First-principles data

With B3PW91, we obtain for CaF2 (space group No. 58) (remark: doubtful: it includes the strain energy of another functional's geometry) a ΔE vs. fluorite phase of 41.40 meV/atom.
With LDA, we obtain for Ni2In-type SrF2 a ΔE vs. fluorite phase of 131.2 meV/atom.